orthorhombic Sr₂SiO₄ [Fddd, No. 70] was studied in r²SCAN+D3(BJ)-ATM, where its energy of formation equals -3.3 eV per atom. Experimentally, Sr2SiO4 (phase not stated) has a formation enthalpy of -2304.5 kJ/mol (298 K).